formula, space group, system, functional, result
monoclinic F5 O1 Sn2, "C2/m, #12", -, r2SCAN, highest polar longitudinal frequency 693 cm-1
monoclinic Ag3VO4, -, p-type conduction, HSE06 with spin–orbit coupling, highest power factor over relaxation time (300 K) 12 ×10¹⁰ W/(m K² s); highest power factor over relaxation time (600 K) 25 ×10¹⁰ W/(m K² s); highest power factor over relaxation time (900 K) 31 ×10¹⁰ W/(m K² s)